First-principles data

SbSeI (Pnma, no. 62), substitutional Te impurity at the I site (TeI), Te doping level: 8.33%; r2SCAN+D3(BJ); cell spin magnetic moment 0.999 μB; largest single-site spin moment (m_max) 0.389 μB
MnFe2Al (I4/mmm), W substituting for Fe, 1 in 16; BEEF-vdW (remark: doubtful: the moment doesn't fit the electron count, so bands are partly filled on this k-mesh); cell spin magnetic moment 1.099 μB; largest single-site spin moment (m_max) 2.257 μB
layered NbLiO2, substitutional Ir impurity at the Li site (IrLi), Ir doping level: 12.5%; r²SCAN; cell spin magnetic moment 2 μB; largest single-site spin moment (m_max) 1.456 μB
AlAgTe2 (I-42d, no. 122), substitutional Y impurity at the Ag site (YAg), site fraction 1/10; LDA (remark: doubtful: the moment doesn't fit the electron count, so bands are partly filled on this k-mesh); cell spin magnetic moment 1.304 μB; largest single-site spin moment (m_max) 0.404 μB